Calculations on the reaction CCCHC(O)CO* → CCCHC(C)O* + O* on Rh(100) with RPBE//rev-vdW-DF2 (remark: not checked against measurements) yield a Δ$_r$E for separately adsorbed species of 0.22 eV.

With hybrid DFT (HSE06), we obtain for a Ga vacancy near the interface of SiO$_2$ on polar Al$_{0.25}$Ga$_{0.75}$N (Al$_{0.25}$Ga$_{0.75}$N (000$\bar{1}$) N-face against SiO$_2$, interface 2, 1.2 Å into Al$_{0.25}$Ga$_{0.75}$N, site bonded to 4 N) (remark: one site in one model; includes a wider rearrangement of the stack; not converged with the cell's size; this method missed its lab check) a Hubbard U of the defect level, U_eff, with q = +1 as the middle charge state of 0.16 eV.

With rev-vdW-DF2 on r2SCAN+rVV10 geometries, we obtain for the reaction Na-O + NH3 → Na-NH2 + H-O of one molecule with one Na-O bond in amorphous Na2Si2O5 (at one 2.28 Å bond picked as typical, with the attacked Na bonded to 5 O, and the leaving O to 1 Si and 3 Na at angles of 86°, 99° and 134° to the bond) (remark: barely checked against measurements; a learned potential made the glass; other bonds change too; probably about 0.2 eV too low, to judge by coupled cluster on molecules; the search is unsure in glasses with a metal; includes the molecule's move from another atom, where it may react more easily) an E$_{act}$ with respect to the molecule's most favorable state next to the bond of 1.55 eV.

Calculations on a Ru atom (in a molecule with no bond to the surface; bonded to 10 C) of intact adsorbed Ru(EtCp)2 on bare MgO(100) (coverage 0.71 per nm²) with r2SCAN ΔSCF on r2SCAN+rVV10 geometries (remark: not checked against measurements; less sure for a transition metal in a compound) yield a core-level Ru 3d5/2 binding-energy shift (relative to Ru bonded to 10 C in gaseous Ru(EtCp)2) of -0.62 eV, an initial-state part of the Ru 3d5/2 shift (relative to Ru bonded to 10 C in gaseous Ru(EtCp)2) of 0.06 eV and a final-state (screening) part of the Ru 3d5/2 shift (relative to Ru bonded to 10 C in gaseous Ru(EtCp)2) of -0.68 eV.

With HSE06-D3(BJ)//r2SCAN+rVV10 with a ωB97M-V cluster correction, we obtain for the etch step (*Si)CH3 + *Si-H → *Si-*Si + CH4(g) (CH4 leaving, with a neighbour's H; once the site has reacted with 2 H2) on SiC (4H polytype, (000$\bar{1}$) surface, each top C singly H-terminated) (0.98 nm² supercell) (remark: r2SCAN+rVV10 missed its lab check on desorption; may include the relief of strain in an etched pit; on the hexagonally stacked one of this polytype's two terraces; other bonds change too) a reaction energy for infinitely separated products of -0.60 eV and an energy required to desorb the volatile reaction product of 0.18 eV.

Calculations on the Ga$_{\mathrm{Si}}$-Ga$_{\mathrm{Si}}$ complex in alpha-quartz silica (charge -1, spin 1/2, about C1 symmetry, nucleus: Si with 4 O at 1.59 to 1.62 Å, 3.99 Å from the atom with the most spin) with PBEsol on HSE06 geometries (remark: the isotropic part lacks core polarization) yield a ²⁹Si Fermi contact term of 3.40 MHz and an anisotropic ²⁹Si hyperfine constant b (A∥ = a + 2b) of -0.31 MHz.

Calculations on a shorted capacitor of polar (Pca21) HfO2 (001) between W(110) electrodes (8 cation planes thick, bcc W strained to fit the film, abrupt single-domain model, polarization counted from cubic fluorite, with 1/2 O added for each outermost cation at its top interface, polarized away from the top interface) with HSE06 band edges on the r2SCAN+rVV10 line-up (remark: this method missed its lab check) yield an n-type SBH (polarization away from the interface) of 2.45 eV, an electron Schottky barrier height with polarization pointing toward the interface of 2.76 eV, a φ$_{Bp}$ at the interface where P points from the electrode into the film of 3.70 eV and a φ$_{Bp}$ at the interface where P points from the film into the electrode of 3.39 eV.

With r2SCAN+rVV10, we obtain for W/Zr(0001) (single adatom) (remark: this method missed its lab check on barriers; the program warned about an electronic state; functionals disagree on its spin; the slab's magnetism may be an artefact) an E$_a$ for exchange with a surface atom of 0.450 eV.

Calculations on the reaction SnH3* → SnH2* + H* (decomposition of an adsorbed fragment; the group's H moves to a surface Ge atom that is bonded to its site, and its Sn atom bonds to a surface Ge atom that is bonded to its site) at neighbouring atoms of two dimers in one row (Ge-SnH3 and Ge-H) on otherwise clean Ge(001)-2×1 (2.56 nm² cell) with RPBE//r2SCAN+rVV10 (remark: not checked against measurements; a state with two lone dangling bonds may have a lower, spin-polarized form) yield a net energy change on reaction, ΔE of 0.15 eV.

Calculations on an Al atom (in C3H8AlO2; bonded to 2 O, and to 2 O of the surface) of the adsorbed product of the step O-AlMe(OiPr)* + H2O → O-Al(OH)(OiPr)* + CH4 (earlier: AlMe2(OiPr) monomer binds at O-H and loses Me as CH4) on amorphous Ta$_2$O$_5$ bearing 4.7 OH groups per square nanometer (areal coverage of 0.79 per square nanometer) with r2SCAN ΔSCF on r2SCAN+rVV10 geometries (remark: its lab check passed, but had no case like this; one small patch, and a learned potential made the glass; the surface is metastable, as it has a lower form; its calibration, in a metal, may not carry over; the product may have lower forms) yield an Al 2p3/2 BE (vs. E$_{vac}$ of the adsorbate-free surface, one-point calibration to experiment) of 78.56 eV.

Calculations on H2O2 adsorbed on Ir(111) precovered with 1.9 (MeCp) per nm² (1.61 nm² cell) with rev-vdW-DF2 yield a minimum bond length from adsorbed-species oxygen to surface iridium of 2.34 Å, a d$_{max}$(O-H) within the adsorbate of 1.01 Å and a length of the O–O bond in the adsorbed state of 1.49 Å.

With DD-RSH-CAM, we obtain for the point defect Hf$_{\mathrm{Sn}}$ in α-tin monoxide (remark: an unsure finite-size correction; a charge may not be stable; this method missed its lab check on levels) a ZPL energy for electron capture by the +2 charge state of 0.33 eV, a d$_{FC}$ (electron capture, initial charge state +2) of 0.26 eV, an average phonon energy for electron capture in charge state +2 of 49 meV, a lower-bound estimate of the Huang–Rhys parameter S for electron trapping in charge state +2 of 5.2 and a classical energy barrier to non-radiative electron capture by the defect in charge state +2 of 0.01 eV.

Calculations on the recoil ejection of Cl from the surface of (100)-oriented aluminum with 0.8 × 10¹⁴ chlorine atoms/cm² added to its bare surface (single recoil event of 3.972 eV, outermost Cl knocked outward at 0° to the surface normal, 2 Cl-Al bonds to the substrate, 1.27 nm² supercell at 0 K) with r2SCAN molecular dynamics (remark: the fragment may still share charge with the slab where its flight was stopped) yield a Cl rise (t = 12.98 fs) of 0.59 Å, a Cl rise (t = 23.96 fs) of 1.03 Å, a Cl rise (t = 39.03 fs) of 1.56 Å, a Cl rise (t = 53.56 fs) of 2.01 Å, a Cl rise (t = 73.72 fs) of 2.54 Å and a Cl rise (t = 96.52 fs) of 3.07 Å.

With PBEsol on r2SCAN+rVV10 geometries, we obtain for a shorted FeCAP made of (001)-oriented Pca21 ZrO$_2$ and Mo(110) electrodes (8 cation planes thick, bcc Mo strained to fit the film, abrupt single-domain model, polarization counted from cubic fluorite, with 1/2 H added for each outermost cation at its top interface, polarized away from the top interface) (remark: the same calculation in HSE06 missed its lab check) an n-type SBH (polarization away from the interface) of 1.32 eV, an electron Schottky barrier height with polarization pointing toward the interface of 1.18 eV, a φ$_{Bp}$ at the interface where P points from the electrode into the film of 2.53 eV and a φ$_{Bp}$ at the interface where P points from the film into the electrode of 2.67 eV.

Calculations on the reaction Zr(CH3CN)2* + 4 F* → Zr vacancy + ZrF4(CH3CN)2(g) at a top Zr atom (originally bonded to 6 F) on β-ZrF4(100) (1.54 nm² cell) with r2SCAN+rVV10 (remark: not checked against measurements) yield an E$_{des}$ of the etch product of 4.73 eV.

With r2SCAN-D4/SMD//B3LYP-D4, we obtain for the aqueous cleavage of the Sn-O bond of Sn(OH)3-OZn(OH)(H2O)2 (a cluster model of an oxide of In, Ga, Zn or Sn, such as IGZO or ITO) by oxalic acid (+3 explicit H₂O, c(etchant) = 1 mol/L, metal first coordinates the entering group, alternative to the most favorable path found) (remark: this method missed its lab check; the metal has fewer neighbors than in many solids, so may react far more easily than its film; the metal may hold too few waters; ωB97M-V's barriers on metals are below measured ones; forms with a further bridge, which can be much lower, were left out) an overall free-energy barrier ΔG‡ (25 °C, largest climb from the reactants or any earlier minimum) of 44.6 kJ mol⁻¹.

With r2SCAN ΔSCF on r2SCAN+rVV10 geometries, we obtain for a surface O atom (bonded to Ga, and to Ti of the adsorbate; 0.8 Å above the adsorbate-free surface's top heavy atom) beside the adsorbed product of the step TiCl4 → TiCl3* + Cl* on clean (010) surface of β-Ga$_2$O$_3$ (areal coverage of 0.73 per square nanometer) (remark: its lab check passed, but had no case like this; the surface is metastable, as it has a lower form; the product may have lower forms) an O 1s BE (vs. E$_{vac}$ of the adsorbate-free surface, one-point calibration to experiment) of 536.75 eV, an O 1s binding energy shift relative to the substrate peak of 0.41 eV, an O 1s initial-state shift vs. the substrate line of 0.76 eV and a final-state contribution to the O 1s core-level shift relative to the substrate peak of -0.35 eV.

With DFT (PBEsol), we obtain for the Bi monomer at an A step (square microfacet) on Hf(0001) (remark: the same calculation in r2SCAN+rVV10 missed its lab check on metal adatoms) a ΔE$_{ads}$ at the bottom of the step, from the free atom (negative for exothermic adsorption) of -4.884 eV.

With harmonic transition-state theory on optB88-vdW//rev-vdW-DF2, we obtain for the reaction Al(C2H5)3* → Al(C2H5)2* + C2H5* on Al-terminated Al3Ti(110) precovered with 7.1 Br per nm² (1.4 nm² cell) (remark: the same calculation in rev-vdW-DF2 missed its lab check on clean surfaces' barriers; the layer has a lower arrangement that the search missed; the surface itself rearranges; the search may have missed a lower arrangement of the layer; may include a further rebuilding of the surface; only an estimate, as no saddle converged; may be too fast, as any rise to the separated fragments isn't counted) a log₁₀ of the reaction probability per gas-surface collision at 300 °C, without blocking by the layer of -12.2.

With HISS + one-dimensional multiphonon theory with HSE06 coupling, we obtain for the Be$_{\mathrm{Al}}$-V$_{\mathrm{N}}$ complex in aluminum nitride (spin magnetic moments of 1 and 0 μB in charge states +1 and 0, respectively) (remark: such values missed their lab check badly, and real capture can be far faster) a hole-capture cross section of the 0 charge state at room temperature, direct multiphonon process of 9.6e-19 cm².

With RPBE ΔSCF on r2SCAN+rVV10 geometries, we obtain for a C atom (bonded to 3 H and N; one of 6 alike) of intact adsorbed HfCp(NMe2)3 on Ru(0001) (clean surface) (areal coverage of 0.99 per square nanometer) (remark: not checked against measurements) a C 1s CLS (ref.: C bonded to 3 H and N in HfCp(NMe2)3 gas, WF of adsorbate-free surface added) of -0.28 eV.

With optB88-vdW//rev-vdW-DF2, we obtain for the reaction Al(N(CH3)2)2(CH3)* → Al(N(CH3)2)(CH3)* + N(CH3)2* on Al-terminated D023-ZrAl3(110) (remark: the same calculation in rev-vdW-DF2 missed its lab check) an intrinsic activation energy of the surface step, from the adsorbed reactant of 0.63 eV and an apparent activation barrier, referenced to the gas-phase reactant of -2.21 eV.

Calculations on the point defect Cu$_{\mathrm{i}}$ in MgO$_2$Zn (Pmc2$_1$) (ordered alloy, under the most favorable growth conditions for the defect, Δμ_Cu = 0 eV relative to the elemental phase) with r2SCAN with HSE06 band edges (remark: a lower state may be missing; an unsure finite-size correction; not checked against measurements) yield a formation energy E$_f$ of the defect with charge +2 for a Fermi level at the top of the valence band of -0.68 eV.

With DFT (r2SCAN), we obtain for the metal atom (of those within 4 Å) whose 1s level changes most at an O vacancy (charge +2) in a-InGaO (In:Ga = 1:5) (remark: such values missed their lab check; a learned potential made the glass; some sites include a lasting rearrangement of the glass) a magnitude of the ⁷¹Ga quadrupole coupling constant C_Q, averaged over 32 sites where the metal is Ga of 24.8 MHz, a min abs(C_Q) of ⁷¹Ga for 32 sites with Ga as that atom of 10.5 MHz, a largest magnitude of the ⁷¹Ga quadrupole coupling constant C_Q over 32 sites where the metal is Ga of 47.3 MHz, a 1σ site-to-site scatter of the unsigned ⁷¹Ga quadrupole coupling C_Q (e²qQ/h) for 32 sites where the atom in question is Ga of 8.1 MHz, an average absolute C_Q of ⁷¹Ga, 28 sites with 4 O neighbours of 25.4 MHz and an average absolute C_Q of ⁷¹Ga, 4 sites with 5 O neighbours of 20.8 MHz.